According to GGA-PBEsol, Sn impurity at the Sigma 3 (111) symmetric tilt boundary about [1-10] in bcc W (0.70 nm² per solute atom) (remark: only its sign in r2SCAN was checked against measurements) has a Rice-Wang ΔW_sep per solute, most favorable free-surface site on either side of the fracture (< 0 embrittling) of -1.93 eV.